PBEsol predicts that ScCuGa2 (space group Cmcm, orthorhombic) has a B_0 of 106 GPa.